Calculated properties

Task: estimate the r2SCAN result for Zr₃MgLi₄N₆ [Cm].
Answer: mass density 4.44 g/cm3, E_hull (compound itself excluded from the hull) 63 meV atom⁻¹ and cohesive energy 5.18 eV/atom

Q: What does r2SCAN give for Zn₃Pt₁₀Ni₂Ti [P4/mmm]?
A: The rigidity modulus is 92 GPa and the elastic modulus (E) is 243 GPa.

Q: What does r2SCAN give for beta-bismuth(III) arsenate?
A: The calculated energy gap is 3.5 eV.

Task: estimate the r2SCAN result for AlCo₅Zr₂B₂ [P4/mbm].
Answer: highest magnetic moment on any atom 0.63 μB, net magnetization 0.16 T, absolute DOS spin polarization at EF 65 % and ferromagnetic stabilization energy relative to the lowest competing magnetic order 5 meV per magnetic atom

Task: estimate the r2SCAN+U result for TiCr₂O₅ [P1̄].
Answer: V/N 10 A^3/atom

Task: estimate the r2SCAN+rVV10 result for W3C15As2O15 [P-1].
Answer: electron polaron level depth (E_CBM − ε_pol) 1.30 eV and self-trapping energy EST for electrons 0.46 eV

Task: estimate the the study of a defect in HSE06 (on r2SCAN's structures) result for F on O's site in PbMg(BO3)2 [R-3].
Answer: acceptor transition level of the defect above the valence band maximum (HSE06) 2.83 eV, HSE06 depth of the defect's deepest level from the nearer band edge 0.93 eV and impurity donor depth below the bottom of the conduction band with the HSE06 hybrid functional 0.93 eV

Task: estimate the r2SCAN result for Ir₃Co₂ [P6₃/mmc].
Answer: rigidity modulus 177 GPa and elastic modulus (E) 443 GPa

Task: estimate the r2SCAN+rVV10 result for SiC [Pm-3n].
Answer: calculated energy gap 2.0 eV
Experiment gives SiC (phase not stated) a band gap of 2.3 eV (298 K, one of two polymorphs).

Task: estimate the r2SCAN result for Hf₃B₂Te [P6₃/mmc].
Answer: magnetization M 0.0 Bohr magnetons per atom

Task: estimate the HSE06 result for LaYSi2B2O10 [Pc].
Answer: V/N 11 A^3/atom

Task: estimate the r2SCAN result for MoHf₄N₅ [I4/m].
Answer: V/N 11 A^3/atom